Calculated properties

r2SCAN run on oxygen interstitial close to the amorphous HfO₂/amorphous In₂O₃ interface, at a depth of 1.0 Å in amorphous In₂O₃ from interface 1, first shell of 1 Hf + 2 In for defect charge +2 and 2 Hf + 2 In for -2 (remark: one site in one model; a metastable level in HSE06; the glass itself may hold the carrier; the defect moves or rebonds away from this site; not converged with the cell's size; its depth differs with its charge; the same calculation in HSE06 missed its lab check) finished: 0/-1 CTL referenced to the VBM of amorphous In₂O₃ = 1.07 eV, -1/-2 CTL referenced to the VBM of amorphous In₂O₃ = 0.63 eV